First-principles data

With TASK, we obtain for C substituting for N (next to 3 Al and 1 Ga) in In2Ga3Al2N7 (Cm) (1 in 21) a net magnetic moment of the simulation cell (spin only) of 1 μ_B and a largest local spin magnetic moment μ_spin of 0.352 μ_B.

With r2SCAN meta-GGA, we obtain for a substitutional Ru impurity at the Nb site (RuNb) in tetragonal KNaLaNbO5 (P4/nmm) (1-in-4 replacement) a net magnetic moment of the simulation cell (spin only) of 3 μ_B.

With r2SCAN meta-GGA, we obtain for Cl substituting for Se in stannite Cu2HgSnSe4 (I-42m) (1 in 16) a net magnetic moment of the simulation cell (spin only) of 0.994 μ_B and a largest local spin magnetic moment μ_spin of 0.146 μ_B.

With TASK, we obtain for a substitutional Ca impurity at the Na site (CaNa) in trigonal CsNaPH (P3m1) (1-in-9 replacement) a net magnetic moment of the simulation cell (spin only) of 1 μ_B.

Calculations on a substitutional Bi impurity at the Te site (BiTe) (next to 2 Ba, 1 Ca and 3 Sr) in monoclinic ordered Ba0.25Sr0.5Ca0.25Te (P2/m) (1-in-16 replacement) with r²SCAN+rVV10 yield a net magnetic moment of the simulation cell (spin only) of 1 μ_B and a largest local spin magnetic moment μ_spin of 0.499 μ_B.

Calculations on a substitutional P impurity at the S site (PS) in orthorhombic Y2S2Se (Immm) (1-in-14 replacement) with r²SCAN+D3(BJ)-ATM yield a net magnetic moment of the simulation cell (spin only) of 1 μ_B and a largest local spin magnetic moment μ_spin of 0.530 μ_B.

Calculations on a substitutional Bi impurity at the Mo site (BiMo) (site 2 of 3) in orthorhombic ordered MoSe1.5Te0.5 (Imm2) (Bi doping level: 25%) with r²SCAN+rVV10 (remark: doubtful) yield a net magnetic moment of the simulation cell (spin only) of 0.906 μ_B and a largest local spin magnetic moment μ_spin of 0.701 μ_B.

With r2SCAN meta-GGA, we obtain for a substitutional Ti impurity at the vanadium site (Ti_V) in tetragonal LiVN2 (I-42d) (1-in-10 replacement) a net magnetic moment of the simulation cell (spin only) of 1 μ_B and a largest local spin magnetic moment μ_spin of 0.059 μ_B.

Calculations on Sb substituting for Te in WMo3Se6Te2 (Pmm2) (1 in 4) with optB88-vdW (remark: doubtful: the moment doesn't fit the electron count, so bands are partly filled on this k-mesh) yield a net magnetic moment of the simulation cell (spin only) of 0.680 μ_B and a largest local spin magnetic moment μ_spin of 0.133 μ_B.

Calculations on a substitutional Cd impurity at the Al site (CdAl) in orthorhombic Y3AlO6 (Cmc2_1) (1-in-4 replacement) with GGA-PBEsol yield a net magnetic moment of the simulation cell (spin only) of 1 μ_B and a largest local spin magnetic moment μ_spin of 0.195 μ_B.

With r²SCAN+D4, we obtain for a neutral C-site vacancy (VC) (site 1 of 2) in orthorhombic C3N (Cmmm) (cell size N_atoms = 32) a net magnetic moment of the simulation cell (spin only) of 2 μ_B.

Calculations on a substitutional Cd impurity at the Al site (CdAl) (4-fold site) in θ-alumina (C2/m) (1-in-16 replacement) with GGA-PBEsol (remark: doubtful: the cell isn't fully relaxed) yield a net magnetic moment of the simulation cell (spin only) of 1 μ_B and a largest local spin magnetic moment μ_spin of 0.157 μ_B.